According to r²SCAN, tetragonal Li$_{2}$SrSiSe$_{4}$ in #121 has an enthalpy of formation of -1.4 eV per atom.

According to r²SCAN, orthorhombic HfVB$_{4}$ in #71 has an enthalpy of formation of -0.8 eV per atom.

According to r²SCAN, tetragonal YNiIr$_{2}$B in #123 has an enthalpy of formation of -0.7 eV per atom.

According to r²SCAN, orthorhombic NiRuIr in #44 has an enthalpy of formation of 0.0 eV per atom.

According to r²SCAN, tetragonal BaCaMg in #107 has an enthalpy of formation of 0.0 eV per atom.

According to r²SCAN, Li2SrTiO4 in P3121 has an enthalpy of formation of -2.9 eV per atom.

At the r²SCAN+U+rVV10 level, triclinic C2H9CoNO7P2 in P-1 shows an enthalpy of formation of -1.1 eV per atom.

At the r²SCAN level, monoclinic Mg$_{4}$PtSn in #15 shows an enthalpy of formation of -0.4 eV per atom.

At the r²SCAN+rVV10 level, trigonal KYCdCl$_{6}$ in #163 shows an enthalpy of formation of -2.2 eV per atom.

At the r²SCAN level, Sr2NiPt3Ge4 in P-4m2 shows an enthalpy of formation of -0.8 eV per atom.

According to r²SCAN, monoclinic SrAlVO$_{5}$ in #15 has an enthalpy of formation of -3.0 eV per atom.

At the r²SCAN level, tetragonal ErAu$_{2}$ in #139 shows an enthalpy of formation of -1.0 eV per atom.

At the r²SCAN level, rhombohedral Pd$_{12}$Au$_{6}$Sb in #148 shows an enthalpy of formation of -0.2 eV per atom.

At the r²SCAN+rVV10 level, monoclinic Bi2CeK3Te6 in C2/m, No. 12 shows an enthalpy of formation of -1.0 eV per atom.

According to r²SCAN, orthorhombic Fe$_{5}$PdPt$_{6}$ in #65 has an enthalpy of formation of -0.3 eV per atom.

At the r²SCAN level, orthorhombic Lu$_{7}$Te in #63 shows an enthalpy of formation of -0.3 eV per atom.

At the r²SCAN level, Na2MgSi5O12 in P2/c shows an enthalpy of formation of -2.9 eV per atom.

According to r²SCAN, trigonal SrMgCu$_{2}$Zn$_{2}$ in #164 has an enthalpy of formation of -0.2 eV per atom.

At the r²SCAN level, tetragonal TbCmV$_{2}$O$_{8}$ in #119 shows an enthalpy of formation of -3.2 eV per atom.

According to r²SCAN+rVV10, triclinic C$_{24}$H$_{36}$N$_{2}$O$_{6}$S$_{2}$ in #2 has an enthalpy of formation of -0.3 eV per atom.

At the r²SCAN+U level, monoclinic Rb$_{2}$PuO$_{2}$Br$_{4}$ in #12 shows an enthalpy of formation of -2.0 eV per atom.

According to r²SCAN, trigonal ScTiSnN in #164 has an enthalpy of formation of -1.3 eV per atom.

At the r²SCAN level, orthorhombic Mn$_{2}$CoB$_{2}$ in #65 shows an enthalpy of formation of -0.4 eV per atom.

According to r²SCAN, orthorhombic TiSn$_{2}$ in #70 has an enthalpy of formation of -0.2 eV per atom.

At the r²SCAN level, tetragonal FeNiPdPt in #119 shows an enthalpy of formation of -0.2 eV per atom.

At the r²SCAN level, cubic MoZn$_{7}$ in #225 shows an enthalpy of formation of 0.0 eV per atom.

At the r²SCAN+rVV10 level, monoclinic KHf$_{2}$S$_{4}$ in #10 shows an enthalpy of formation of -1.8 eV per atom.

At the r²SCAN level, tetragonal MnAu$_{4}$Zn$_{2}$ in #139 shows an enthalpy of formation of -0.2 eV per atom.

According to r²SCAN+rVV10, MgSbBr6 in R-3m has an enthalpy of formation of -0.9 eV per atom.

According to r²SCAN, monoclinic Sc$_{3}$RuGa$_{3}$ in #12 has an enthalpy of formation of -0.6 eV per atom.

At the r²SCAN level, monoclinic Ta$_{9}$W in #11 shows an enthalpy of formation of 0.0 eV per atom.

According to r²SCAN, monoclinic MgZn$_{4}$Ga$_{5}$ in #12 has an enthalpy of formation of 0.0 eV per atom.